Calculated properties

LaH$_{2}$F (P6/mmm, no. 191), neutral vacant La site, 32-atom cell, from the pure elements
functional: GGA-PBE
remark: doubtful: it includes the strain energy of another functional's geometry
formation energy: 10.97 eV